Computed values

With LAK on r²SCAN geometries, we obtain for an O atom (bonded to 3 Ga; 3.17 Å from the defect) at an O vacancy holding one H (charge -1; as H on metal; the missing O was bonded to 3 Ga; nearest metals Ga at 1.9 Å, Ga at 2.1 Å, Ga at 2.2 Å, Ga at 3.2 Å and Ga at 3.3 Å) in amorphous In-Ga oxide (In:Ga = 1:5) (remark: such values missed their lab check; a learned potential made the glass; metals trap two of the electrons, and in HSE06 such forms are almost never as stable as charge +1) a ¹⁷O QCC (C_Q) of 5.12 MHz.